Compound & Theory & Result \\
\hline
I4/mmm Ca4Bi2O(001) on P3121 GeO2(10-11) & r2SCAN+rVV10 & d_min (film–substrate) 2.13 Å; interface dipole (ID) -1.38 eV \\
HfB12(110) grown on BaZrO3(110) & r2SCAN+rVV10 & d_min (film–substrate) 1.39 Å; interface dipole (ID) 1.48 eV \\
Fm-3m NaI(100) on P3121 GeO2(10-11) & r2SCAN+rVV10 & d_min (film–substrate) 2.13 Å \\
TiSi2(001) (Fddd) grown on SiS2(100) & r2SCAN+rVV10 & d_min (film–substrate) 2.51 Å; interface dipole (ID) -0.50 eV \\
Pd4Se(001) grown on CaGeN2(110) & r2SCAN+rVV10 & d_min (film–substrate) 2.12 Å; interface dipole (ID) 1.14 eV \\
PdHg(110) grown on AlGaAs2(100) [zincblende (110)] & r2SCAN+rVV10 & d_min (film–substrate) 2.44 Å; interface dipole (ID) -0.23 eV \\
NdSe(100) grown on LaYO3(001) & r2SCAN+rVV10 & d_min (film–substrate) 2.28 Å; interface dipole (ID) -0.02 eV \\
WC(10-10) grown on InSb(100) & r2SCAN+rVV10 & d_min (film–substrate) 2.23 Å; interface dipole (ID) 1.29 eV \\
TaS3(10-1) grown on CdCl2(0001) & r2SCAN+rVV10 & d_min (film–substrate) 3.36 Å; interface dipole (ID) 0.03 eV \\
Hf(10-11) grown on BaCu2S2(001) & r2SCAN+rVV10 & d_min (film–substrate) 2.41 Å; interface dipole (ID) -0.55 eV \\
F-43m YNiSb(100) on I-42d CuAlTe2(001) & r2SCAN+rVV10 & d_min (film–substrate) 2.33 Å; interface dipole (ID) -2.30 eV \\
P3121 BiPO4(10-10) on Fm-3m SrTe(100) & r2SCAN+rVV10 & d_min (film–substrate) 2.37 Å \\